Formula & Space group & Functional & Remark & Hole conductivity effective mass (directional harmonic mean) [m_0] \\
\hline
rhombohedral CdCl$_{2}$ & R$\bar{3}$m & revPBE+D3(BJ) & doubtful & 1.236 \\